DFT (PBEsol) predicts that ordered Cs₆OBr₂.₅Cl₁.₅ (R32, No. 155) has an E_form of -1.7 eV atom⁻¹.
SevenNet-l3i5 (machine-learned potential) gives TaMoN₂ (P3̄m1, No. 164) (remark: without LO-TO splitting) a highest phonon wavenumber at q = 0 (without LO–TO splitting) of 368 cm^-1.
PET-OMat-S (machine-learned potential) predicts that the (0001) surface of RuIr2 (P-3m1) (6.7 Å film) has a surface energy σ of 2.0 J m⁻².
PBE+D3(BJ) gives neutral Se_{Ga} (next to 1 Ga and 3 Te) in ordered GaTe₀.₅Se₀.₅ (P3̄m1, No. 164) (32-atom simulation cell) an average nearest-neighbor outward relaxation at the defect site of 0.257 angstrom and a greatest distance moved by any host atom of 1.335 angstrom.